r2SCAN meta-GGA predicts that Cl interstitial migration in titanium disilicide (Fddd) (resting state: Cl_Si + kicked-out Si, values at the highest TS for 3D diffusion, Cl coordination: 4 Si + 4 Ti, off-lattice host Si) has an energy ħω of the lower of the two Cl modes transverse to the diffusion path (frozen lattice) of 30 meV and a higher Cl vibrational frequency ħω normal to the jump path in a rigid host lattice of 34 meV.
r2SCAN meta-GGA gives chlorine trapped by the carbon vacancy in tantalum carbide (Fm-3m) (Cl with 6 Ta and 12 C neighbors) a smallest ħω of the three localized Cl modes in a rigid host lattice of 39 meV, an intermediate ħω of the three localized Cl modes in a rigid host lattice of 39 meV and a highest vibrational mode energy ħω of Cl (host atoms fixed) of 39 meV.
r2SCAN meta-GGA predicts that Cl interstitial migration in titanium trialuminide (I4/mmm) (at the highest saddle for diffusion within the (001) plane, Cl next to 5 Al and 2 Ti, host Al displaced off the lattice sites) has an energy ħω of the lower of the two Cl modes transverse to the diffusion path (frozen lattice) of 29 meV and a higher Cl vibrational frequency ħω normal to the jump path in a rigid host lattice of 29 meV.
r2SCAN meta-GGA predicts that chlorine trapped by the aluminum vacancy in scandium trialuminide (Pm-3m) (Cl with 8 Al and 4 Sc neighbors) has a smallest ħω of the three localized Cl modes in a rigid host lattice of 7 meV, an intermediate ħω of the three localized Cl modes in a rigid host lattice of 7 meV and a highest vibrational mode energy ħω of Cl (host atoms fixed) of 17 meV.
r2SCAN meta-GGA gives Cl interstitial migration in rhodium aluminide (Pm-3m) (highest-energy TS for 3D migration, Cl coordination: 4 Al + 2 Rh) an energy ħω of the lower of the two Cl modes transverse to the diffusion path (frozen lattice) of 47 meV and a higher Cl vibrational frequency ħω normal to the jump path in a rigid host lattice of 61 meV.
r2SCAN meta-GGA predicts that Cl interstitial migration in purple plague (Fm-3m) (highest saddle point for 3D diffusion, Cl coordinated by 3 Al and 2 Au, host Al displaced from lattice sites) has an energy ħω of the lower of the two Cl modes transverse to the diffusion path (frozen lattice) of 21 meV and a higher Cl vibrational frequency ħω normal to the jump path in a rigid host lattice of 38 meV.
r2SCAN meta-GGA gives Cl interstitial migration in Al3Ru2 (I4/mmm) (highest-energy TS for 3D migration, Cl coordination: 4 Al + 2 Ru) an energy ħω of the lower of the two Cl modes transverse to the diffusion path (frozen lattice) of 48 meV and a higher Cl vibrational frequency ħω normal to the jump path in a rigid host lattice of 64 meV.
r2SCAN meta-GGA predicts that Cl migration by the interstitial mechanism in W (Im-3m) (at the highest saddle for diffusion in three dimensions, Cl next to 5 W) has an energy ħω of the lower of the two Cl modes transverse to the diffusion path (frozen lattice) of 62 meV and a higher Cl vibrational frequency ħω normal to the jump path in a rigid host lattice of 73 meV.